First-principles data

NbVBr$_{6}$ (space group I4/mmm, no. 139); HSE06 hybrid DFT; formation energy: -1.06 eV per atom
InAl$_{3}$As$_{2}$P$_{2}$ (space group P3m1, no. 156); DFT-LDA; formation energy: -0.45 eV per atom
monoclinic HfMo$_{2}$O$_{8}$ (space group C2/c, no. 15); B3PW91; calculated smallest direct gap: 4.747 eV
Ce$_{3}$GaN (space group Pm$\bar{3}$m, no. 221); MS-PBEl; magnetic moment: 0.47 μB per atom